HSE06 predicts that Ag6RbCsTe4 (space group C2/m, monoclinic) has a V/N of 39.8 Å³/atom.
HSE06 predicts that the Zn3Cd2S5(100) surface (space group C2, monoclinic) (slab thickness = 8.8 Å) has an electron affinity (EA) of 4.01 eV.
MS-B86bl predicts that a neutral Ta interstitial in Hf2TaMoSi2 (space group Pmc21) (24-atom cell) has a density of states N(E) averaged over approximately EF ± 0.4 eV of 0.364 states/eV per atom.
MS0 gives the Sn4Rh(101) surface (space group P4/nbm, tetragonal) (slab thickness = 8.5 Å) a density of states N(E) averaged over approximately EF ± 0.2 eV of 0.426 states/eV per atom.
HSE06 predicts that the Ti2Zr2C3(001) surface (space group C2/m, monoclinic) (slab thickness = 10.5 Å) has a work function Φ of 3.38 eV.
r2SCAN predicts that Mo31Sr (space group Fm-3m, cubic) has a cell parameter a of 12.69 angstrom.
MS-PBEl predicts that Y3Si2 (space group P4/mbm) (remark: doubtful: it includes the strain energy of another functional's geometry) has a ΔEf of -0.72 eV per atom.
HSE06 gives the Al5Sc4Ba(101) surface (space group P4/mmm, tetragonal) (slab thickness = 13.6 Å) a density of states N(E) averaged over approximately EF ± 0.2 eV of 0.455 states/eV per atom.
PBEsol gives RhZr2Mg (space group P4mm, tetragonal) a V/N of 19.2 Å³/atom.
PET-OMAD-S (machine-learned potential) gives the (001) surface of BaMg2Au (space group Cmcm) (4.2 Å film) a γ_surf of 0.65 J/m^2.
optB88-vdW predicts that the (100) surface of SrLaSi3 (space group Cmcm) (9.0 Å film) (remark: doubtful: it includes the strain energy of another functional's geometry) has a γ_surf of 1.26 J/m^2.
r2SCAN predicts that a neutral Al-on-Ti antisite (site 1 of 2) in Al4Ti3C6 (space group R-3m) (52-atom cell, from the pure elements) has an E_f of 3.32 eV.